DFT results

Compound & Case & Theory & Remark & Result \\
\hline
antipolar Pbca Hf₀.₅Zr₀.₅O₂ (100) slab in vacuum (6 cation layers) & indexed on a 10.0 × 5.2 × 5.1 Å cell, Hf and Zr in alternate planes, in-plane lattice relaxed, with areas as cut, bare & one-shot HSE06 on r2SCAN+rVV10 orbitals and geometries & not checked against measurements & surface energy σ (mean of both faces) 1.83 J/m^2; relative energy ΔE referenced to monoclinic P21/c bulk 559.1 meV per cation; total energy of the corresponding bulk phase relative to the bulk m-phase (P21/c) 54.8 meV per cation \\
unsupported 4-cation-layer (111) slab cleaved from ferroelectric o-ZrO₂ (Pca21) & P_s along c, 1 × (F⁻ adsorbed on the + face, F replacing O on the − face) per cell of area 46 Å² & r2SCAN on r2SCAN+rVV10 geometries & not checked against measurements & surface energy σ (mean of both faces, relative to the crystal and free HF and H2O at 0 K) 0.78 J/m^2; energy with respect to the bulk monoclinic (P21/c) phase and isolated HF and H₂O molecules at 0 K 328.1 meV per cation; total energy of the corresponding bulk phase relative to the bulk m-phase (P21/c) 50.0 meV per cation; energy change ΔE on adding charges to the faces of the bare film by uptake of HF and loss of H₂O (per pair, negative when favoured) -3.086 eV; ΔE_vac (P+ surface minus P− surface) 0.30 eV \\
unsupported (111) nanosheet comprising 5 cationic layers of m-HfO₂ (P21/c) & 4 HF(ads) per side per cell, cell area 49 Å² & r2SCAN+rVV10 & not checked against measurements & surface energy σ (mean of both faces, relative to the crystal and free HF at 0 K) -0.84 J/m^2; relative energy (references: bulk monoclinic P21/c and free HF, 0 K) -254.0 meV per cation; ΔE_ads per HF vs. the bare slab (exothermic if negative) -1.947 eV \\